A (010)-oriented surface of O₄ScW (Cmmm, #65) (3.5 Å thin film) was studied in GGA-PBEsol, where its work function φ equals 3.74 eV.

Within HSE12s, Ga₄Rh₅Ti (P4/mmm, #123) is found to have a N(E) within ~0.2 eV of EF of 0.217 states/eV per atom.

Within MGGAC, a neutral Tc vacancy in TcBr3 (Pmmn) (32-atom cell) is found to have a N(E) within ~0.4 eV of EF of 0.943 states/eV per atom.

Within optB88-vdW, GaHf₅ (Cmmm, #65) is found to have a N(E) within ~0.4 eV of EF of 1.027 states/eV per atom.

Within GGA-PBEsol, Cu₄Pt (I4/mmm, #139) (remark: without LO-TO splitting) is found to have a top zone-centre optical mode of 252 cm⁻¹.

Within v2-sregTM, a (110)-oriented surface of NbO₄W (I4₁md, #109) (9.8 Å thin film) is found to have a N(E) within ~0.2 eV of EF of 0.302 states/eV per atom.

Ag substituting for Cd in a sheet of CdI2 (1 in 16) was studied in HSE, where its valence band maximum below the vacuum level equals 6.56 eV.

Within HSE06+D3, a sheet of GaIn₂Se₂Te (Cm, #8) (1L) is found to have an average nearest-neighbor distance of 2.620 Å, a separation of the outermost nuclei along the surface normal of 5.458 Å, an a-axis lattice constant of 4.033 Å and a length of lattice vector b of 20.97 Å.

Within GGA-PBEsol, TiV5 (Cmmm) is found to have a B0 of 176 GPa.

A (101)-oriented surface of AuGaSe₂ (P4₂/m, #84) (4.4 Å thin film) was studied in DFT-LDA, where its valence band maximum below the vacuum level equals 5.69 eV.

Ru substituting for Ge in Mg2GeO4 (I41/amd) (1 in 4) was studied in mBJ, where its theoretical largest gap near EF equals 2.425 eV and its theoretical energy gap between occupied and unoccupied states equals 2.425 eV. In the lab, Mg2GeO4 (spinel, Fd-3m) shows an optical gap of 5.1 eV (film, spectroscopic ellipsometry).

Within GGA-PBEsol, substitutional lead on the yttrium site (Pb(Y)) (site 2 of 2) in Gd₃O₆Y (R3̄, #148) (1 out of 4) is found to have an a-axis lattice constant of 9.678 Å, a unit cell dimension c of 11.37 Å, an average distance from the impurity site to the 6 nearest atoms of 2.356 Å and a relative change in mean atomic volume of 0.820 %.